Calculated properties

c-Si, n-type carriers by r2SCAN + spin-orbit coupling (remark: The undoped crystal's own electrons and holes change the coefficient by 10 μV/K or more up to 10¹⁹ per cm³ at 900 K, and the second set's often at heavier doping and lower temperature too. Those values hang on the gap, and on giving electrons and holes the same relaxation time. r2SCAN usually makes a gap too narrow. HSE06 gives these bands a gap of 1.13 eV) → maximum PF/τ at 600 K with a Seebeck coefficient of at least 100 μV/K in magnitude 59 ×10¹⁰ W/(m K² s)
PdCo$_{2}$Te$_{4}$ [Fd$\bar{3}$m, No. 227] by r2SCAN → temperature coefficient of resistivity at 300 K 0.36 % per K, 77 K resistivity 8.3 μΩ·cm, resistivity of a 8 nm nanowire along the most favorable of the three axes at 300 K 89 μΩ·cm, current-weighted average electron MFP ⟨ℓ⟩ at 300 K 8.7 nm, transport relaxation time τ$_{tr}$ (Drude model, 300 K) 14 fs, κ$_{el}$ at 300 K from the Wiedemann–Franz relation 15 W m⁻¹ K⁻¹
Mn$_{3}$Sr$_{2}$O$_{8}$ [C2/m, No. 12], T/K = 600 by r2SCAN+U → κ$_{ph}$ 5.6 W m⁻¹ K⁻¹, κ$_{L}$ (isotopically pure) 5.6 W m⁻¹ K⁻¹, lattice thermal conductivity of a polycrystal with 100 nm grains 4.0 W m⁻¹ K⁻¹, lattice contribution to the thermal diffusivity 1.8 mm²/s, volumetric heat capacity at constant volume 3.06 MJ/(m³ K), anharmonic linewidth/frequency (heat-capacity-weighted, %) 2.3
tetragonal Y$_{2}$Ge$_{2}$O$_{7}$ by r2SCAN → Kurtz–Perry effective second-harmonic generation coefficient d$_{KP}$ 0.00 pm/V, maximum SHG coefficient d for parallel pump and harmonic polarizations 0.00 pm/V
Ga$_{4}$HgAs$_{4}$Se [R3m, No. 160], T/K = 300 by r2SCAN+rVV10 → lattice thermal conductivity along the a axis 5.0 W m⁻¹ K⁻¹, lattice thermal conductivity along the b axis 5.0 W m⁻¹ K⁻¹, lattice part of the thermal conductivity along c 0.87 W m⁻¹ K⁻¹
matlockite-type BaIF by r2SCAN+rVV10 → Ba root mean square displacement (1D RMSD) at 0 K 0.040 Å, I root mean square displacement (1D RMSD) at 0 K 0.044 Å, F root mean square displacement (1D RMSD) at 0 K 0.068 Å
UCs$_{2}$Cl$_{5}$F [Cm, No. 8] by r2SCAN+U (remark: has imaginary modes) → most imaginary phonon frequency -22 cm-1, max. phonon frequency 513 cm-1, highest zone-centre LO frequency 513 cm-1
KAuS$_{2}$O$_{8}$ [C2/c, No. 15], hole transport by r2SCAN + spin-orbit coupling (remark: The holes are so heavy that they may hop rather than move in bands, which the calculation assumes) → S at carrier concentration 1e+18 cm⁻³ and T = 300 K 734 μV/K, S at carrier concentration 1e+19 cm⁻³ and T = 300 K 536 μV/K, S at carrier concentration 1e+20 cm⁻³ and T = 300 K 339 μV/K, S at carrier concentration 1e+21 cm⁻³ and T = 300 K 151 μV/K
KLiMnO2 [C2/m] by r2SCAN+U → K root mean square displacement (1D RMSD) at 0 K 0.062 Å, Li root mean square displacement (1D RMSD) at 0 K 0.078 Å, Mn root mean square displacement (1D RMSD) at 0 K 0.046 Å, O root mean square displacement (1D RMSD) at 0 K 0.063 Å
Fe$_{2}$Ba$_{3}$O$_{6}$ [I4/mmm, No. 139] by r2SCAN+U → magnetization M 0.0 μ_B/atom
Zn2SiTe4 [I-42m] by HSE06 + spin-orbit coupling → intrinsic Seebeck coefficient at 900 K with DOS scattering -485 μV/K
CaGeO3 wollastonite [P-1], electrons by r2SCAN + spin-orbit coupling → maximum PF/τ at 300 K 2.8 ×10¹⁰ W/(m K² s), maximum PF/τ at 600 K 7.7 ×10¹⁰ W/(m K² s), maximum PF/τ at 900 K 14 ×10¹⁰ W/(m K² s)